Computed values

Compound, System, Method, Remark, "Bond strength (BDE, 0 K) [eV]"
the gas-phase dissociation SnCl2(OMe2) → SnCl2 + Me2O, -, r²SCAN-D4//ωB97X-D3(BJ), not checked against measurements, 0.74
cleavage of the As(OH)2–OH bond in gas-phase As(OH)3, -, PBE0-D3(BJ)//ωB97X-D3(BJ), not checked against measurements, 3.77
gas-phase dissociation GeCl2(OMe) → GeCl2 + OCH3, -, CCSD(T)//ωB97X-D3(BJ), not checked against measurements, 1.75
IrCl2 + O channel of gas-phase IrOCl2 dissociation, -, CCSD(T)//ωB97X-D3(BJ), not checked against measurements; some of this molecule's thresholds have a large triples correction, 4.30
the gas-phase dissociation CCl2BrI → CClBrI + Cl, -, r²SCAN-D4//ωB97X-D3(BJ), not checked against measurements, 2.68
S2F2 → SF + SF (gas phase), parent molecule: disulfur difluoride, ωB97M-V//ωB97X-D3(BJ), not checked against measurements, 3.32
gas-phase dissociation GaH2Me → GaHMe + H, -, CCSD(T)//ωB97X-D3(BJ), not checked against measurements, 3.45
the gas-phase dissociation AlMe(OMe) → Al(OMe) + CH3, -, ωB97M-V//ωB97X-D3(BJ), not checked against measurements, 1.24
ReOCl3 + O channel of gas-phase ReO2Cl3 dissociation, -, B2GP-PLYP-D3(BJ)//ωB97X-D3(BJ), not checked against measurements, 4.91
the gas-phase dissociation GeH2F2 → GeH2F + F, -, r²SCAN-D4//ωB97X-D3(BJ), not checked against measurements, 5.44
HfF2 + F channel of gas-phase HfF3 dissociation, -, r²SCAN-D4//ωB97X-D3(BJ), not checked against measurements; the spin-orbit correction may lower a closed shell slightly too much, 6.95
gas-phase dissociation IrCp(C2Me2) → Ir(C2Me2) + Cp, C2Me2: 2-butyne, PBE0-D3(BJ)//ωB97X-D3(BJ), not checked against measurements, 4.86